Relaxed structures from a DFT study of Os on Cu's site at the 1/2⟨110⟩ 60° dislocation in Cu (Fm-3m)

They can include metastable forms and reference structures, such as a clean host or a free molecule. Learned potentials proposed many of the starting structures, and made any amorphous part.

The defect in the dipole's cell (Cu629Os), relaxed in PBEsol with the first 423 atoms held:
630
Lattice="38.3183 0 -0.6299 1.134 24.7042 0.6525 0 0 7.559" pbc="T T T"
Cu 37.302 9.267 -0.253
Cu 34.447 11.239 -0.177
Cu 31.819 0.883 -0.057
Cu 25.798 4.902 -0.086
Cu 21.376 4.965 -0.121
Cu 16.905 5.121 -0.135
Cu 22.924 6.986 -0.073
Cu 27.272 6.958 -0.053
Cu 31.613 7.018 -0.056
Cu 18.603 7.118 -0.092
Cu 35.933 7.139 -0.117
Cu 33.022 9.123 -0.106
Cu 30.176 11.139 -0.064
Cu 36.321 1.027 0.007
Cu 33.232 2.956 -0.027
Cu 37.722 3.107 0.033
Cu 30.205 4.933 -0.049
Cu 34.618 5.036 -0.019
Cu 24.434 9.028 -0.037
Cu 28.729 9.04 -0.048
Cu 20.152 9.137 -0.045
Cu 1.882 7.311 0.271
Cu 34.638 21.572 0.59
Cu 36.044 23.65 0.636
Cu 2.519 1.179 0.718
Cu 0.779 5.183 0.729
Cu 37.773 19.651 0.664
Cu 39.147 21.733 0.676
Cu 3.948 3.23 0.837
Cu 36.519 17.538 0.844
Cu 7.054 1.239 0.867
Cu 38.01 13.446 0.908
Cu 11.574 1.232 0.953
Cu 8.514 3.272 1.002
Cu 5.376 5.264 1.049
Cu 36.582 11.314 0.997
Cu 35.155 15.408 1.004
Cu 13.071 3.241 1.051
Cu 19.151 5.034 1.129
Cu 14.624 5.216 1.125
Cu 9.965 5.306 1.124
Cu 38.073 7.225 1.056
Cu 35.164 9.186 1.094
Cu 33.741 13.292 1.095
Cu 34.068 0.947 1.237
Cu 31.001 2.902 1.207
Cu 23.59 4.921 1.154
Cu 28.002 4.907 1.194
Cu 32.408 4.977 1.225
Cu 20.756 7.04 1.176
Cu 25.098 6.959 1.198
Cu 29.444 6.98 1.209
Cu 33.777 7.071 1.185
Cu 16.478 7.215 1.163
Cu 8.213 7.37 1.197
Cu 12.332 7.409 1.169
Cu 26.582 9.021 1.222
Cu 22.288 9.067 1.22
Cu 30.876 9.075 1.191
Cu 18.027 9.23 1.212
Cu 13.807 9.441 1.219
Cu 9.595 9.493 1.25
Cu 32.311 11.181 1.15
Cu 35.471 3.026 1.258
Cu 36.843 5.107 1.274
Cu 5.38 9.435 1.33
Cu 6.79 11.538 1.327
Cu 15.279 11.455 1.26
Cu 11.032 11.574 1.276
Cu 8.23 13.638 1.325
Cu 12.496 13.624 1.302
Cu 9.696 15.72 1.333
Cu 13.987 15.659 1.337
Cu 6.839 17.767 1.347
Cu 3.883 19.775 1.335
Cu 2.234 23.81 1.326
Cu 4.005 7.338 1.35
Cu 2.533 11.462 1.442
Cu 3.964 13.57 1.393
Cu 1.111 15.571 1.445
Cu 5.401 15.675 1.358
Cu 2.503 17.683 1.365
Cu 11.186 17.778 1.36
Cu 8.288 19.837 1.367
Cu 12.703 19.811 1.406
Cu 5.296 21.849 1.355
Cu 9.753 21.882 1.421
Cu 6.732 23.905 1.412
Cu 1.119 9.351 1.524
Cu 14.21 21.822 1.469
Cu 11.227 23.913 1.505
Cu 0.26 1.11 1.93
Cu 35.528 19.575 1.856
Cu 36.899 21.653 1.904
Cu 33.785 23.576 1.852
Cu 38.3 23.733 1.927
Cu 1.669 3.186 1.986
Cu 38.663 17.619 2.031
Cu 4.785 1.219 2.052
Cu 9.318 1.248 2.18
Cu 13.827 1.177 2.232
Cu 6.231 3.251 2.2
Cu 3.078 5.236 2.17
Cu 38.716 11.397 2.162
Cu 37.29 15.494 2.156
Cu 34.39 17.446 2.242
Cu 15.343 3.156 2.32
Cu 10.794 3.279 2.294
Cu 37.302 9.267 2.267
Cu 34.447 11.239 2.343
Cu 35.876 13.363 2.262
Cu 25.798 4.902 2.434
Cu 21.376 4.965 2.399
Cu 16.905 5.121 2.384
Cu 7.662 5.286 2.365
Cu 12.299 5.29 2.387
Cu 22.924 6.986 2.447
Cu 18.603 7.118 2.427
Cu 35.933 7.139 2.403
Cu 14.389 7.326 2.424
Cu 10.282 7.41 2.438
Cu 33.022 9.123 2.414
Cu 31.819 0.883 2.463
Cu 36.321 1.027 2.526
Cu 33.232 2.956 2.492
Cu 30.205 4.933 2.47
Cu 34.618 5.036 2.501
Cu 27.272 6.958 2.466
Cu 31.613 7.018 2.463
Cu 6.117 7.343 2.503
Cu 24.434 9.028 2.483
Cu 28.729 9.04 2.472
Cu 20.152 9.137 2.475
Cu 15.915 9.339 2.473
Cu 7.49 9.461 2.54
Cu 11.7 9.499 2.49
Cu 30.176 11.139 2.456
Cu 17.398 11.351 2.517
Cu 13.156 11.537 2.525
Cu 37.722 3.107 2.552
Cu 4.665 11.505 2.634
Cu 8.911 11.566 2.556
Cu 6.098 13.609 2.611
Cu 10.362 13.648 2.569
Cu 14.627 13.561 2.56
Cu 7.548 15.706 2.6
Cu 11.843 15.705 2.593
Cu 4.669 17.732 2.61
Cu 13.359 17.744 2.632
Cu 9.011 17.784 2.611
Cu 1.675 19.72 2.579
Cu 6.086 19.815 2.609
Cu 10.493 19.836 2.647
Cu 3.066 21.799 2.589
Cu 7.524 21.876 2.647
Cu 4.482 23.87 2.623
Cu 3.256 9.406 2.669
Cu 1.828 13.517 2.715
Cu 3.254 15.63 2.651
Cu 11.98 21.866 2.709
Cu 8.982 23.918 2.724
Cu 1.882 7.311 2.79
Cu 13.468 23.881 2.791
Cu 34.638 21.572 3.11
Cu 2.519 1.179 3.238
Cu 0.779 5.183 3.249
Cu 37.773 19.651 3.183
Cu 39.147 21.733 3.195
Cu 36.044 23.65 3.156
Cu 7.054 1.239 3.387
Cu 3.948 3.23 3.357
Cu 38.01 13.446 3.427
Cu 36.519 17.538 3.364
Cu 11.574 1.232 3.472
Cu 8.514 3.272 3.521
Cu 36.582 11.314 3.517
Cu 35.155 15.408 3.524
Cu 13.071 3.241 3.571
Cu 19.151 5.034 3.649
Cu 14.624 5.216 3.644
Cu 5.376 5.264 3.569
Cu 9.965 5.306 3.644
Cu 38.073 7.225 3.576
Cu 35.164 9.186 3.614
Cu 33.741 13.292 3.615
Cu 31.001 2.902 3.727
Cu 23.59 4.921 3.674
Cu 28.002 4.907 3.713
Cu 32.408 4.977 3.744
Cu 20.756 7.04 3.696
Cu 25.098 6.959 3.718
Cu 29.444 6.98 3.729
Cu 33.777 7.071 3.705
Cu 16.478 7.215 3.683
Cu 8.213 7.37 3.717
Cu 12.332 7.409 3.689
Cu 26.582 9.021 3.741
Cu 22.288 9.067 3.739
Cu 30.876 9.075 3.711
Cu 18.027 9.23 3.732
Cu 13.807 9.441 3.739
Cu 32.311 11.181 3.669
Cu 34.068 0.947 3.757
Cu 35.471 3.026 3.777
Cu 36.843 5.107 3.793
Cu 5.38 9.435 3.849
Cu 9.595 9.493 3.769
Cu 6.79 11.538 3.847
Cu 15.279 11.455 3.779
Cu 11.032 11.574 3.796
Cu 8.23 13.638 3.844
Cu 12.496 13.624 3.822
Cu 2.234 23.81 3.846
Cu 4.005 7.338 3.87
Cu 3.964 13.57 3.913
Cu 5.401 15.675 3.878
Cu 9.696 15.72 3.853
Cu 13.987 15.659 3.857
Cu 2.503 17.683 3.885
Cu 6.839 17.767 3.866
Cu 11.186 17.778 3.88
Cu 3.883 19.775 3.854
Cu 8.288 19.837 3.887
Cu 12.703 19.811 3.925
Cu 5.296 21.849 3.875
Cu 9.753 21.882 3.941
Cu 6.732 23.905 3.932
Cu 1.119 9.351 4.043
Cu 2.533 11.462 3.961
Cu 1.111 15.571 3.965
Cu 14.21 21.822 3.989
Cu 11.227 23.913 4.024
Cu 0.26 1.11 4.449
Cu 35.528 19.575 4.376
Cu 36.899 21.653 4.424
Cu 33.785 23.576 4.372
Cu 38.3 23.733 4.447
Cu 1.669 3.186 4.505
Cu 38.663 17.619 4.55
Cu 4.785 1.219 4.571
Cu 9.318 1.248 4.7
Cu 6.231 3.251 4.719
Cu 3.078 5.236 4.69
Cu 38.716 11.397 4.681
Cu 37.29 15.494 4.676
Cu 13.827 1.177 4.751
Cu 15.343 3.156 4.84
Cu 10.794 3.279 4.814
Cu 37.302 9.267 4.786
Cu 35.876 13.363 4.781
Cu 34.39 17.446 4.762
Cu 21.376 4.965 4.919
Cu 16.905 5.121 4.904
Cu 7.662 5.286 4.885
Cu 12.299 5.29 4.907
Cu 18.603 7.118 4.947
Cu 35.933 7.139 4.922
Cu 14.389 7.326 4.943
Cu 33.022 9.123 4.934
Cu 34.447 11.239 4.862
Cu 31.819 0.883 4.982
Cu 36.321 1.027 5.046
Cu 33.232 2.956 5.012
Cu 25.798 4.902 4.953
Cu 30.205 4.933 4.99
Cu 34.618 5.036 5.02
Cu 22.924 6.986 4.966
Cu 27.272 6.958 4.986
Cu 31.613 7.018 4.983
Cu 6.117 7.343 5.022
Cu 10.282 7.41 4.958
Cu 24.434 9.028 5.003
Cu 28.729 9.04 4.992
Cu 20.152 9.137 4.994
Cu 15.915 9.339 4.992
Cu 11.7 9.499 5.01
Cu 30.176 11.139 4.975
Cu 17.398 11.351 5.037
Cu 13.156 11.537 5.045
Cu 37.722 3.107 5.072
Cu 7.49 9.461 5.06
Cu 8.911 11.566 5.076
Cu 6.098 13.609 5.131
Cu 10.362 13.648 5.089
Cu 14.627 13.561 5.08
Cu 7.548 15.706 5.12
Cu 11.843 15.705 5.113
Cu 4.669 17.732 5.129
Cu 9.011 17.784 5.13
Cu 1.675 19.72 5.099
Cu 6.086 19.815 5.129
Cu 3.066 21.799 5.109
Cu 4.482 23.87 5.142
Cu 3.256 9.406 5.188
Cu 4.665 11.505 5.153
Cu 1.828 13.517 5.234
Cu 3.254 15.63 5.17
Cu 13.359 17.744 5.151
Cu 10.493 19.836 5.167
Cu 7.524 21.876 5.167
Cu 11.98 21.866 5.229
Cu 8.982 23.918 5.244
Cu 1.882 7.311 5.31
Cu 13.468 23.881 5.311
Cu 34.638 21.571 5.63
Cu 37.773 19.651 5.703
Cu 39.147 21.733 5.715
Cu 36.044 23.65 5.675
Cu 2.519 1.179 5.758
Cu 0.779 5.183 5.768
Cu 7.054 1.239 5.907
Cu 3.948 3.23 5.877
Cu 38.01 13.446 5.947
Cu 36.519 17.538 5.883
Cu 11.574 1.232 5.992
Cu 8.514 3.272 6.041
Cu 36.582 11.314 6.036
Cu 35.155 15.408 6.043
Cu 13.071 3.241 6.09
Cu 5.376 5.264 6.088
Cu 38.073 7.225 6.096
Cu 35.164 9.186 6.133
Cu 33.741 13.292 6.134
Cu 31.001 2.902 6.247
Cu 23.59 4.921 6.194
Cu 28.002 4.907 6.233
Cu 19.151 5.034 6.168
Cu 14.624 5.216 6.164
Cu 9.965 5.306 6.164
Cu 20.756 7.04 6.215
Cu 25.098 6.959 6.237
Cu 29.444 6.98 6.249
Cu 33.777 7.071 6.224
Cu 16.478 7.215 6.202
Cu 8.213 7.37 6.236
Cu 12.332 7.409 6.209
Cu 30.876 9.075 6.231
Cu 32.311 11.181 6.189
Cu 34.068 0.947 6.277
Cu 35.471 3.026 6.297
Cu 32.408 4.977 6.264
Cu 36.843 5.107 6.313
Cu 26.582 9.021 6.261
Cu 22.288 9.067 6.259
Cu 18.027 9.23 6.251
Cu 13.807 9.441 6.258
Cu 9.595 9.493 6.289
Cu 15.279 11.455 6.299
Cu 11.032 11.574 6.316
Cu 12.496 13.624 6.342
Cu 4.005 7.338 6.389
Cu 5.38 9.435 6.369
Cu 6.79 11.538 6.367
Cu 3.964 13.57 6.433
Cu 8.23 13.638 6.364
Cu 5.401 15.675 6.397
Cu 9.696 15.72 6.373
Cu 13.987 15.659 6.377
Cu 2.503 17.683 6.404
Cu 6.839 17.767 6.386
Cu 11.186 17.778 6.4
Cu 3.883 19.775 6.374
Cu 8.288 19.837 6.406
Cu 12.703 19.811 6.445
Cu 5.296 21.849 6.395
Cu 2.234 23.81 6.365
Cu 2.533 11.462 6.481
Cu 1.111 15.571 6.484
Cu 14.21 21.822 6.509
Cu 9.753 21.882 6.461
Cu 6.732 23.905 6.452
Cu 11.227 23.913 6.544
Cu 1.119 9.351 6.563
Cu 35.528 19.575 6.895
Cu 36.899 21.653 6.944
Cu 33.785 23.576 6.892
Cu 0.26 1.11 6.969
Cu 1.669 3.186 7.025
Cu 38.3 23.733 6.966
Cu 4.785 1.219 7.091
Cu 38.663 17.619 7.07
Cu 9.318 1.248 7.22
Cu 6.231 3.251 7.239
Cu 3.078 5.236 7.209
Cu 38.716 11.397 7.201
Cu 37.29 15.494 7.196
Cu 13.827 1.177 7.271
Cu 10.794 3.279 7.334
Cu 35.876 13.363 7.301
Cu 34.39 17.446 7.281
Cu 15.343 3.156 7.359
Cu 7.662 5.286 7.405
Cu 12.299 5.29 7.426
Cu 6.117 7.343 7.542
Cu 14.389 7.326 7.463
Cu 10.282 7.41 7.478
Cu 15.915 9.339 7.512
Cu 11.7 9.499 7.53
Cu 7.49 9.461 7.58
Cu 17.398 11.351 7.556
Cu 13.156 11.537 7.565
Cu 8.911 11.566 7.595
Cu 10.362 13.648 7.61
Cu 14.627 13.561 7.599
Cu 7.548 15.706 7.64
Cu 11.843 15.705 7.633
Cu 4.669 17.732 7.649
Cu 1.675 19.72 7.619
Cu 6.086 19.815 7.648
Cu 3.066 21.799 7.628
Cu 3.256 9.406 7.708
Cu 4.665 11.505 7.673
Cu 6.098 13.609 7.651
Cu 3.254 15.63 7.69
Cu 13.359 17.744 7.671
Cu 9.011 17.784 7.651
Cu 10.493 19.836 7.686
Cu 7.524 21.876 7.688
Cu 11.98 21.866 7.75
Cu 4.482 23.87 7.662
Cu 1.828 13.517 7.754
Cu 8.982 23.918 7.763
Cu 13.468 23.881 7.83
Cu 18.336 0.995 -0.265
Cu 27.324 0.828 -0.155
Cu 22.832 0.855 -0.23
Cu 19.851 2.971 -0.184
Cu 24.317 2.87 -0.146
Cu 28.774 2.871 -0.083
Cu 31.609 13.243 -0.091
Cu 25.913 11.087 -0.016
Cu 21.644 11.159 -0.005
Cu 23.115 13.179 0.029
Cu 27.362 13.178 -0.004
Cu 28.778 15.289 0.008
Cu 30.154 17.4 0.036
Cu 24.571 15.215 0.064
Cu 25.964 17.35 0.116
Cu 21.897 17.414 0.131
Os 24.017 19.413 0.164
Cu 28.656 19.461 0.202
Cu 25.524 21.479 0.269
Cu 22.473 23.556 0.326
Cu 33.241 19.515 0.437
Cu 30.082 21.495 0.38
Cu 26.991 23.499 0.389
Cu 31.522 23.529 0.526
Cu 20.588 0.909 1.01
Cu 16.082 1.09 0.984
Cu 25.074 0.825 1.061
Cu 22.087 2.907 1.091
Cu 26.544 2.857 1.144
Cu 17.603 3.059 1.066
Cu 29.571 0.843 1.158
Cu 28.045 11.107 1.227
Cu 29.481 13.211 1.22
Cu 30.891 15.311 1.212
Cu 32.266 17.404 1.168
Cu 23.778 11.102 1.254
Cu 19.517 11.247 1.255
Cu 25.243 13.154 1.277
Cu 20.989 13.26 1.294
Cu 16.753 13.47 1.3
Cu 22.458 15.266 1.337
Cu 26.673 15.256 1.3
Cu 18.245 15.488 1.344
Cu 28.051 17.379 1.349
Cu 23.934 17.258 1.411
Cu 19.797 17.503 1.39
Cu 15.526 17.684 1.384
Cu 26.351 19.444 1.437
Cu 21.682 19.516 1.434
Cu 17.145 19.687 1.427
Cu 30.938 19.482 1.534
Cu 23.233 21.494 1.506
Cu 18.697 21.661 1.489
Cu 15.711 23.816 1.549
Cu 27.802 21.478 1.569
Cu 24.73 23.507 1.611
Cu 20.217 23.634 1.57
Cu 29.254 23.509 1.709
Cu 32.362 21.517 1.751
Cu 22.831 0.85 2.289
Cu 18.337 0.994 2.254
Cu 19.849 2.975 2.333
Cu 27.317 0.821 2.366
Cu 24.317 2.868 2.373
Cu 28.771 2.867 2.438
Cu 31.608 13.244 2.429
Cu 33.019 15.344 2.382
Cu 25.913 11.086 2.503
Cu 21.643 11.159 2.515
Cu 27.362 13.18 2.515
Cu 28.778 15.288 2.527
Cu 23.114 13.179 2.55
Cu 18.872 13.367 2.558
Cu 24.574 15.204 2.59
Cu 20.355 15.38 2.601
Cu 16.123 15.583 2.602
Cu 25.985 17.334 2.64
Cu 30.152 17.401 2.556
Cu 17.676 17.602 2.65
Cu 21.873 17.39 2.653
Cu 24.005 19.422 2.704
Cu 28.644 19.461 2.719
Cu 19.395 19.6 2.689
Cu 14.918 19.76 2.68
Cu 16.448 21.751 2.741
Cu 25.509 21.455 2.792
Cu 20.952 21.571 2.756
Cu 22.473 23.549 2.845
Cu 17.961 23.728 2.819
Cu 30.077 21.494 2.901
Cu 26.981 23.488 2.908
Cu 33.241 19.515 2.957
Cu 31.522 23.529 3.045
Cu 20.584 0.916 3.526
Cu 16.082 1.09 3.504
Cu 25.072 0.822 3.58
Cu 22.088 2.906 3.61
Cu 17.604 3.058 3.585
Cu 29.569 0.841 3.678
Cu 26.544 2.857 3.664
Cu 28.045 11.107 3.746
Cu 29.482 13.21 3.74
Cu 30.891 15.312 3.731
Cu 32.266 17.403 3.687
Cu 23.778 11.1 3.773
Cu 19.518 11.248 3.775
Cu 25.244 13.145 3.799
Cu 20.991 13.264 3.815
Cu 16.753 13.47 3.82
Cu 26.675 15.252 3.822
Cu 22.462 15.276 3.855
Cu 18.245 15.488 3.864
Cu 23.929 17.295 3.904
Cu 28.054 17.381 3.873
Cu 19.795 17.506 3.912
Cu 15.525 17.683 3.902
Cu 21.667 19.507 3.947
Cu 17.145 19.687 3.948
Cu 26.348 19.435 3.956
Cu 23.225 21.481 4.023
Cu 18.692 21.663 4.009
Cu 30.935 19.482 4.052
Cu 27.789 21.47 4.089
Cu 24.724 23.496 4.129
Cu 20.214 23.636 4.089
Cu 15.711 23.816 4.068
Cu 29.249 23.504 4.228
Cu 32.362 21.517 4.271
Cu 22.831 0.85 4.808
Cu 18.337 0.994 4.775
Cu 27.317 0.821 4.885
Cu 24.317 2.869 4.893
Cu 19.851 2.973 4.855
Cu 31.608 13.244 4.948
Cu 33.018 15.345 4.902
Cu 28.772 2.868 4.957
Cu 25.914 11.085 5.026
Cu 21.643 11.16 5.035
Cu 27.362 13.18 5.035
Cu 28.779 15.287 5.047
Cu 23.115 13.181 5.067
Cu 18.873 13.367 5.078
Cu 24.574 15.213 5.099
Cu 20.355 15.381 5.122
Cu 16.122 15.583 5.122
Cu 30.153 17.4 5.075
Cu 25.985 17.331 5.15
Cu 21.874 17.392 5.169
Cu 17.676 17.602 5.168
Cu 24.001 19.419 5.185
Cu 28.646 19.459 5.242
Cu 19.395 19.6 5.213
Cu 14.918 19.76 5.2
Cu 25.503 21.451 5.304
Cu 20.951 21.573 5.272
Cu 16.448 21.751 5.262
Cu 17.961 23.728 5.34
Cu 30.078 21.493 5.418
Cu 26.979 23.488 5.428
Cu 22.469 23.558 5.359
Cu 33.239 19.514 5.475
Cu 31.522 23.528 5.565
Cu 20.587 0.911 6.048
Cu 16.082 1.09 6.024
Cu 25.073 0.825 6.1
Cu 22.088 2.907 6.129
Cu 17.603 3.06 6.105
Cu 29.57 0.842 6.197
Cu 26.544 2.857 6.183
Cu 32.266 17.403 6.207
Cu 23.778 11.102 6.291
Cu 28.045 11.108 6.265
Cu 19.517 11.247 6.295
Cu 25.242 13.154 6.317
Cu 29.481 13.211 6.26
Cu 20.99 13.261 6.335
Cu 16.752 13.47 6.339
Cu 26.674 15.253 6.344
Cu 30.892 15.311 6.251
Cu 22.459 15.267 6.373
Cu 18.245 15.487 6.384
Cu 23.934 17.267 6.401
Cu 28.052 17.378 6.396
Cu 19.797 17.503 6.434
Cu 15.526 17.683 6.421
Cu 26.356 19.442 6.474
Cu 21.682 19.52 6.462
Cu 17.145 19.687 6.469
Cu 23.224 21.51 6.534
Cu 18.696 21.661 6.53
Cu 30.939 19.482 6.572
Cu 27.802 21.476 6.607
Cu 24.727 23.508 6.647
Cu 20.217 23.635 6.609
Cu 15.711 23.816 6.587
Cu 29.253 23.506 6.747
Cu 32.362 21.517 6.789
Cu 33.019 15.344 7.422
Cu 18.872 13.369 7.598
Cu 20.36 15.388 7.641
Cu 16.123 15.583 7.641
Cu 17.674 17.601 7.689
Cu 19.398 19.6 7.73
Cu 14.917 19.76 7.719
Cu 20.951 21.575 7.795
Cu 16.446 21.752 7.781
Cu 17.961 23.728 7.859
